Crystal; System; Functional; Remark; C_Q(⁶⁷Zn) [MHz]
reduced-density amorphous InGaZnO4 (ρ = 5.53 g cm⁻³); Zn atom (bonded to 5 O at 1.92 to 2.23 Å), quenched structure 4, no defects; HSE06 on r2SCAN geometries; "such values missed their lab check; a learned potential made the glass"; -13.9